First-principles data

formula	symmetry	method	remark	result
Al4PtNi	P2/m	LAK	-	DOS near E<sub>F</sub> (about ±0.4 eV) 0.311 states/eV per atom
cubic Ti<sub>4</sub>C	Pm-3m	DFT-LDA	-	DOS near E<sub>F</sub> (about ±0.4 eV) 1.422 states/eV per atom
monoclinic HfZr<sub>3</sub>Ta<sub>2</sub>N<sub>6</sub>	C2	r²SCAN	-	DOS near E<sub>F</sub> (about ±0.4 eV) 0.342 states/eV per atom; largest normal-mode wavenumber at the simulation cell's Brillouin-zone center 574.2 1/cm
tetragonal NbRu<sub>2</sub>In	I4/mmm	optPBE-vdW	-	DOS near E<sub>F</sub> (about ±0.4 eV) 0.307 states/eV per atom
orthorhombic SrMgPdSnGe	C222<sub>1</sub>	rev-vdW-DF2	-	DOS near E<sub>F</sub> (about ±0.4 eV) 0.423 states/eV per atom
tetragonal TiRhCo<sub>2</sub>	P4/mmm	GGA-PBEsol	-	DOS near E<sub>F</sub> (about ±0.4 eV) 1.283 states/eV per atom
cubic NbRhSb	F-43m	r²SCAN	doubtful	DOS near E<sub>F</sub> (about ±0.4 eV) 0.830 states/eV per atom
tetragonal ordered Hf<sub>2.5</sub>Ti<sub>0.5</sub>Sn	I4/mmm	r²SCAN	-	DOS near E<sub>F</sub> (about ±0.4 eV) 1.003 states/eV per atom; largest normal-mode wavenumber at the simulation cell's Brillouin-zone center 180.5 1/cm